Simulation summary

| Formula | Space group | Case | Method | Remark | Vibrational frequency below which modes carry 50% of the phonon heat flux [THz] | Phonon mean free path ℓ at which the normalised accumulated κ is 50% [nm] |
|---|---|---|---|---|---|---|
| monoclinic HfO2 | P21/c | interstitial C, neutral, 1e20 defects/cm³, 300 K, relaxation-time approximation | r2SCAN + T-matrix and Boltzmann transport | this method missed its lab check; the host's anharmonic force constants fit less well than usual; its structure depends on the supercell's size | 2.2 | 42 |
| MgO | - | Sb_Mg center, charge -1, no free-carrier scattering, 1e20 defects/cm³, 300 K, relaxation-time approximation | HSE06 (partly with r2SCAN force constants) + T-matrix and Boltzmann transport | the same calculation in r2SCAN missed its lab check on dopants that give free carriers; the defect's scattering is probably a little low; may not be converged in the phonon mesh | 8.0 | 9.8 |
| ZnO | - | Ni_i center, charge +2, 2 unpaired electrons, no free-carrier scattering, 1e20 defects/cm³, 300 K, relaxation-time approximation | r2SCAN + T-matrix and Boltzmann transport | this method missed its lab check on dopants that give free carriers; the defect's scattering is probably a little low; leaves out scattering by the defect's spin or reorientation | 1.7 | 140 |
| wurtzite InN | P63mc | C on In's site, charge +1, C relaxed off the site, no free-carrier scattering, 1e20 defects/cm³, 300 K, relaxation-time approximation | PBEsol (partly with r2SCAN force constants) + T-matrix and Boltzmann transport | the same calculation in r2SCAN missed its lab check on dopants that give free carriers; the defect's scattering is probably a little low; from a small supercell, whose images affect the defect strongly; the host's gap nearly or wholly closes in this functional | 1.6 | 48 |